With r²SCAN, we obtain for CsSrCuC₄ (Cm) a formation enthalpy of 0.26 eV per atom.